Simulation summary

Task: estimate the DFT (PBEsol) result for Zn2Mg2SeTe3 [No. 6] (+1% (001) biaxial strain).
Answer: directionally averaged hole effective mass (harmonic mean) 0.286 mₑ, E_strained − E_unstrained 1.298 meV per atom and ⟨σ∥⟩ (tension positive) 0.759 GPa

Experimentally, unstrained SrSe (NaCl structure, Fm-3m) has a smallest direct gap of 4.47 eV (2 K, at X).
Task: estimate the HSE06@PBE result for strontium monoselenide [No. 225] (shear strain of +2.4% between the [001] and [110] directions).
Answer: computed Eg^dir 3.599 eV